r2SCAN predicts that orthorhombic P<sub>4</sub>N<sub>6</sub>O (Pnnm) (remark: doubtful) has a hole mass (harmonic mean over directions) of 2.279 m_e.
r2SCAN gives orthorhombic CaI<sub>2</sub> (calcium diiodide) (Pnma) a hole mass (harmonic mean over directions) of 1.276 m_e, a shear modulus (Hill average) of 7.17 GPa, a Young's modulus (Hill average) of 18.15 GPa, a Poisson's ratio (Hill average) of 0.265 and a longitudinal speed of sound in a polycrystal of 2.418 km/s.
LDA predicts that trigonal ordered In<sub>0.75</sub>Ga<sub>0.25</sub>Se (P3m1) (-2.4% uniaxial deformation along [11-20], cell otherwise fixed) has a hole mass (harmonic mean over directions) of 0.132 m_e.
PBEsol predicts that monoclinic BiYBa<sub>2</sub>O<sub>2</sub>Te<sub>3</sub> (Cm) (remark: doubtful) has a hole mass (harmonic mean over directions) of 0.934 m_e.
r2SCAN+rVV10 gives tetragonal MnCaBaO<sub>4</sub> (I4mm) (+1.5% uniaxial deformation along [001], cell otherwise fixed) (remark: doubtful) a hole mass (harmonic mean over directions) of 1.420 m_e.
rVV10 predicts that orthorhombic C<sub>2</sub>H<sub>6</sub>Te<sub>2</sub> (P2<sub>1</sub>2<sub>1</sub>2<sub>1</sub>) has a hole mass (harmonic mean over directions) of 0.983 m_e.
vdW-DF predicts that cubic TeF<sub>6</sub> (tellurium(VI) fluoride) (Im-3m) (pressurized to 6 GPa) (remark: doubtful) has a hole mass (harmonic mean over directions) of 4.787 m_e.
r2SCAN predicts that tetragonal Lu<sub>2</sub>Ca<sub>2</sub>O<sub>5</sub> (P4/mmm) (remark: doubtful) has a hole mass (harmonic mean over directions) of 1.847 m_e.